First-principles data

Formula; Symmetry; Case; Functional; Remark; log10 of the vacancy concentration per host atom required to trap 50% of the H at 100 °C; log10 of the vacancy concentration per host atom required to trap 50% of the H at 400 °C; log10 of the vacancy concentration per host atom required to trap 50% of the H at 800 °C
Ta4N3; #139; H at a vacancy trap on the N sublattice, lowest in energy of the symmetry-distinct N sites; PBEsol on rescaled r2SCAN geometries; "not checked against measurements; a site further from the vacancy may bind it more"; 2.0; 0.9; 0.4
Ti5Si3; P63/mcm; H trapped at a vacancy of Si; PBEsol on rescaled r2SCAN geometries; not checked against measurements; -4.9; -3.1; -2.3
NbSi2; #180; H at a vacancy trap on the Nb sublattice; PBEsol on rescaled r2SCAN geometries; not checked against measurements; -7.3; -4.4; -3.1